{"compound": "T′-CuPr2O4", "space_group": "I4/mmm, No. 139", "system": "+1% (001) biaxial strain, out-of-plane dimension fixed", "method": "DFT-PBE", "mean distance to the nearest neighbour [Å]": 2.205, "shortest distance from Cu to its first shell of neighbours [Å]": 2.005, "longest distance from Cu to its first shell of neighbours [Å]": 2.005}